Simulation summary

DFT (r2SCAN) gives P incorporated on the Se sublattice (site 1 of 3) in MoVSSe3 in #156 (16.7% P-doped, under -1% (0001) epitaxial strain) a density of electronic states g(E) within roughly 0.4 eV on either side of the Fermi level of 0.183 states/eV per atom, a spin polarization near the Fermi level of -28.12 %, a net spin magnetic moment per cell of 0.845 μ_B and a max. atomic spin moment m$_s$ of 0.894 μ_B.
DFT (PBEsol) predicts that a $\mathrm{As_{Te}}$ center in a sheet of TiPtSe$_3$Te (1 in 6) has a density of electronic states g(E) within roughly 0.4 eV on either side of the Fermi level of 0.229 states/eV per atom.
vdW-DF2 predicts that Sb substituting for S (next to 3 Mo) in MoVS4 in P-6m2 (1 in 16) has a density of electronic states g(E) within roughly 0.4 eV on either side of the Fermi level of 0.464 states/eV per atom, a spin polarization near the Fermi level of -16.87 %, a net spin magnetic moment per cell of 2.263 μ_B and a max. atomic spin moment m$_s$ of 0.632 μ_B.
DFT (PBEsol) predicts that a $\mathrm{V_{Fe}}^{0}$ center in LiFeAs in P4/nmm, no. 129 (24-atom cell) has a density of electronic states g(E) within roughly 0.4 eV on either side of the Fermi level of 0.617 states/eV per atom, a spin polarization near the Fermi level of -21.44 %, a net spin magnetic moment per cell of 2.767 μ_B and a max. atomic spin moment m$_s$ of 1.276 μ_B.
DFT (LDA) predicts that a $\mathrm{Mn_{Cu}}$ center in Cu$_2$TlTe$_2$ in I4/mmm, no. 139 (1 in 10) has a density of electronic states g(E) within roughly 0.4 eV on either side of the Fermi level of 0.376 states/eV per atom, a spin polarization near the Fermi level of 5.58 %, a net spin magnetic moment per cell of 3.978 μ_B and a max. atomic spin moment m$_s$ of 4.168 μ_B.
DFT (PBEsol) predicts that Nb2C in Pnma has a density of electronic states g(E) within roughly 0.4 eV on either side of the Fermi level of 0.444 states/eV per atom.
GFN1-xTB (tight binding) gives a $\mathrm{Ge_{Si}}^{0}$ center in Ge$_2$SiC in P$\bar{4}$m2, no. 115 (32-atom cell) a density of electronic states g(E) within roughly 0.4 eV on either side of the Fermi level of 0.139 states/eV per atom.
DFT (PBE) gives a $\mathrm{Li_{Si}}^{0}$ center in LiRh$_2$Si$_2$ in P4/mbm, no. 127 (30-atom cell) a density of electronic states g(E) within roughly 0.4 eV on either side of the Fermi level of 0.253 states/eV per atom.